DFT results

HSE06 hybrid DFT run on delta′-NbN (P63/mmc), W substituting for Nb, 1 in 18 (remark: doubtful: it includes the strain energy of another functional's geometry) finished: substitution energy = 2.20 eV
GGA-PBEsol run on Ta2AlC MAX phase, Co replacing Al (Co(Al)), 1 out of 8 finished: substitution energy = 1.50 eV
WC run on Mo2Ga2C (P6_3/mmc), Zn replacing Mo (Zn(Mo)), 1 out of 16 (remark: doubtful: it includes the strain energy of another functional's geometry) finished: substitution energy = 1.46 eV
GGA-PBEsol run on CuGaTe2 (copper gallium telluride) (P3m1), As replacing Te (As(Te)) (next to 3 Cu and 1 Ga), 1 out of 18 finished: substitution energy = 0.41 eV
SevenNet-0+D3(BJ) (machine-learned potential) run on CdZn5S2Se4 (P1), N replacing Se (N(Se)) (site 2 of 4), 1 out of 8 finished: substitution energy = 2.08 eV
GGA-PBEsol run on alpha-PbO2-type tin dioxide (Pbcn), Cd replacing Sn (Cd(Sn)), 1 out of 8 finished: substitution energy = 5.57 eV
optPBE-vdW run on NiAs-type aluminum arsenide, Ge replacing As (Ge(As)), 1 out of 36 (remark: doubtful: it includes the strain energy of another functional's geometry) finished: substitution energy = 0.99 eV
r2SCAN+SOC run on Au3Ag7In2 (P2/m), Sn replacing In (Sn(In)), 1 out of 4 (remark: doubtful: it includes the strain energy of another functional's geometry) finished: substitution energy = 0.25 eV